Calculated properties

Q: What does bond-order (force field) give for Cd2SeTe in P3m1?
A: The volume per atom is 31 A^3/atom.

Q: What does PBE+rVV10L give for SrCaHfRuO6 in I-4?
A: The volume per atom is 13 A^3/atom.

Q: What does GGA-PBEsol give for Ta2NbN3 in Imm2?
A: The volume per atom is 11 A^3/atom.

Q: What does PET-OMat-S (machine-learned potential) give for CuTlSn2P4 in C2?
A: The volume per atom is 25 A^3/atom.